Compound  Symmetry  System  Method  Remark  Result
sinoite (Si2N2O)  -  point defect P_Si, net spin 1 μB at charge 0 and 0 μB at charge -1  HSE06 + one-dimensional multiphonon theory  one charge is never the lowest (negative U); it has rearranged away from the named sites; one vibration describes it poorly; such values missed their lab check badly, and real capture can be far faster  electron capture cross-section σn at 300 K via direct multiphonon emission, defect charge q = 0 before capture 7.2e-15 cm²; electron capture cross-section σn at 150 K via direct multiphonon emission, defect charge q = 0 before capture 1.1e-14 cm²; electron capture cross-section σn at 450 K via direct multiphonon emission, defect charge q = 0 before capture 5.8e-15 cm²; electron trapping coefficient at 300 K via direct multiphonon emission, trap charge state 0 prior to capture 1.3e-07 cm³/s; activation energy of the electron capture cross-section near 300 K, charge state 0 -0.01 eV
wurtzite GaN  P63mc  Si on Ga's site next to a vacancy of Ga, net spin 1 μB at charge -1 and 0 μB at charge -2  HSE06 + one-dimensional multiphonon theory  such values missed their lab check badly, and real capture can be far faster  electron capture cross-section σn at 300 K via direct multiphonon emission, defect charge q = -1 before capture 1.8e-20 cm²; electron capture cross-section σn at 150 K via direct multiphonon emission, defect charge q = -1 before capture 3e-21 cm²; electron capture cross-section σn at 450 K via direct multiphonon emission, defect charge q = -1 before capture 5.9e-20 cm²; electron trapping coefficient at 300 K via direct multiphonon emission, trap charge state -1 prior to capture 4.8e-13 cm³/s; activation energy of the electron capture cross-section near 300 K, charge state -1 0.07 eV
beta-Si3N4  -  V_Si-H_i associate, net spin 0 μB at charge -1 and 1 μB at charge -2, in a metastable form at charge -2  HISS + one-dimensional multiphonon theory with HSE06 coupling  a lower electronic state was found; one charge is never the lowest (negative U); one vibration describes it poorly; near or past the s-wave limit, so it only shows fast capture; such values missed their lab check badly, and real capture can be far faster  direct multiphonon hole capture cross-section at 300 K, charge state -2 3e-13 cm²
monoclinic HfO2  -  Ba_Hf-V_O associate, on the O site with 3 Hf neighbours at a mean 2.08 Å, net spin 1 μB at charge -1 and 0 μB at charge -2  r²SCAN + one-dimensional multiphonon theory with HSE06 coupling  depends on where the coupling is taken; such values missed their lab check badly, and real capture can be far faster  electron capture cross-section σn at 300 K via direct multiphonon emission, defect charge q = -1 before capture 2.3e-21 cm²
4H-SiC  P63mc  Y on Si's site, on the quasi-cubic site of Si, net spin 0 μB at charge +1 and 1 μB at charge 0  r²SCAN + one-dimensional multiphonon theory with HSE06 coupling  the spin is unsure; may be a broken-symmetry spin state; one charge would lose its carrier to a band; such values missed their lab check badly, and real capture can be far faster  direct multiphonon hole capture cross-section at 300 K, charge state 0 1.6e-15 cm²
2H-AlN  -  point defect Mo_Al, net spin 3 μB at charge 0 and 4 μB at charge -1, in a metastable form at charge 0  r²SCAN + one-dimensional multiphonon theory with HSE06 coupling  the carrier changes its orbital on the way; such values missed their lab check badly, and real capture can be far faster  electron capture cross-section σn at 300 K via direct multiphonon emission, defect charge q = 0 before capture 9.3e-16 cm²
bixbyite Y2O3  -  point defect N_O, net spin 0 μB at charge +1 and 1 μB at charge 0  HSE06 + one-dimensional multiphonon theory  one charge is never the lowest (negative U); the spin is unsure; a lower electronic state was found; the carrier changes its orbital on the way; one vibration describes it poorly; the host also self-traps holes; such values missed their lab check badly, and real capture can be far faster  direct multiphonon hole capture cross-section at 300 K, charge state 0 2.4e-16 cm²; direct multiphonon hole capture cross-section at 150 K, charge state 0 2.3e-17 cm²; direct multiphonon hole capture cross-section at 450 K, charge state 0 6.5e-16 cm²; direct multiphonon rate coefficient for hole capture at T = 300 K into the defect with initial charge q = 0 1.6e-09 cm³/s; Ea of the hole-capture cross-section σp(T) around 300 K (initial charge state q = 0) 0.08 eV
cubic GaAs  -  Zn_Ga-V_Ga associate, net spin 0 μB at charge -2 and 1 μB at charge -3  HSE06 + one-dimensional multiphonon theory  the same atoms are lower as another defect; the spin is unsure; a lower electronic state was found; the pair isn't bound at some charges; one vibration describes it poorly; such values missed their lab check badly, and real capture can be far faster  electron capture cross-section σn at 300 K via direct multiphonon emission, defect charge q = -2 before capture 5.5e-17 cm²; electron capture cross-section σn at 150 K via direct multiphonon emission, defect charge q = -2 before capture 1.2e-17 cm²; electron capture cross-section σn at 450 K via direct multiphonon emission, defect charge q = -2 before capture 8.6e-17 cm²; electron trapping coefficient at 300 K via direct multiphonon emission, trap charge state -2 prior to capture 2.6e-09 cm³/s; activation energy of the electron capture cross-section near 300 K, charge state -2 0.04 eV